{"compound": "TiGeSi2N4O2", "space_group": "P1", "method": "optB86b-vdW", "mixing enthalpy with respect to Cc GeSiN2O and Cc TiSiN2O [meV per atom]": 9.247}